Formula & Space group & System & Functional & Result & lab value \\
\hline
Au3CsK2Sb2 & R-3m, rhombohedral & - & r2SCAN & a 6.419 Å; c-axis length 21.90 Å & - \\
PSSc4Se2 & P2/m, monoclinic & substitutional Cl on the S site (ClS), 1 in 4 & r2SCAN & a 6.568 Å; lattice parameter b 3.781 Å; c-axis length 6.631 Å; average distance from the dopant site to its 6 nearest neighbors 2.779 Å; relative change in volume per atom 0.616 % & - \\
In5S7 & C2/m, monoclinic & - & r2SCAN & a 12.73 Å; lattice parameter b 3.793 Å; c-axis length 11.47 Å & - \\
Ni3Pd3Sn2 & Pmmm, orthorhombic & - & r2SCAN & a 3.879 Å; lattice parameter b 3.879 Å; c-axis length 7.630 Å & - \\
As2NiTb2 & P6_3/mmc, hexagonal & - & PBEsol & a 4.058 Å; c-axis length 14.01 Å & - \\
S5Se3Sn2V2 & Cm, monoclinic & - & r2SCAN+D3(BJ) & a 13.35 Å; lattice parameter b 3.517 Å; c-axis length 12.72 Å; D_calc 4.655 g/cm^3; mean distance to the closest neighbouring atom 2.452 Å; lattice parameter β (conventional cell) 118.3 degrees & - \\
Zr4S2Se5Te & P3m1 & - & r2SCAN+D3(BJ) & a 3.776 Å; c-axis length 24.71 Å & - \\
lanthanum zinc titanate & P2_1/c, monoclinic & - & HSE06 & a 5.550 Å; lattice parameter b 5.643 Å; c-axis length 9.630 Å; D_calc 6.559 g/cm^3; mean distance to the closest neighbouring atom 2.056 Å; lattice parameter β (conventional cell) 125.1 degrees & a = 7.876 Å (double perovskite, on the paper's own axes) \\
Au2BaS4Sn & I222, orthorhombic & - & r2SCAN & a 6.556 Å; lattice parameter b 7.952 Å; c-axis length 8.223 Å & - \\
BCo4La & P6/mmm, hexagonal & - & PBEsol & a 5.058 Å; c-axis length 6.732 Å & a = 5.185 Å (CeCo4B type, 298 K) \\
ilmenite-type ZnSnO3 & R-3 & C substituting for Zn, 1 in 8 & r2SCAN & a 5.341 Å; c-axis length 14.31 Å; average distance from the dopant site to its 6 nearest neighbors 2.124 Å; relative change in volume per atom 3.418 % & - \\
IrInO4 & P21/c & Cl substituting for O (next to 2 In and 1 Ir), 1 in 16 & r2SCAN & a 5.802 Å; lattice parameter b 4.751 Å; c-axis length 5.579 Å; average distance from the dopant site to its 3 nearest neighbors 2.352 Å; relative change in volume per atom 3.479 % & - \\
Pb8Se5Te3 & C2/m & Sb substituting for Te (site 1 of 2), 1 in 9 & r2SCAN & a 7.680 Å; lattice parameter b 4.456 Å; c-axis length 29.31 Å; average distance from the dopant site to its 6 nearest neighbors 3.130 Å; relative change in volume per atom -0.542 % & - \\
Ta3NbV & C2/m & - & r2SCAN & a 13.43 Å; lattice parameter b 4.570 Å; c-axis length 5.640 Å; D_calc 13.31 g/cm^3; mean distance to the closest neighbouring atom 2.739 Å; lattice parameter β (conventional cell) 98.22 degrees & - \\
GaPt4Sn & P4/mmm, tetragonal & substitutional Zn on the Ga site (ZnGa), 1 in 4 & r2SCAN & a 3.968 Å; c-axis length 6.827 Å; average distance from the dopant site to its 8 nearest neighbors 2.547 Å; relative change in volume per atom -0.249 % & - \\
Cd2SeTe & I-42d, tetragonal & - & HSE06 & a 6.352 Å; c-axis length 12.70 Å; D_calc 5.591 g/cm^3; mean distance to the closest neighbouring atom 2.714 Å; mean separation ⟨d⟩ between selenium and its 4 closest neighbors 2.675 Å & - \\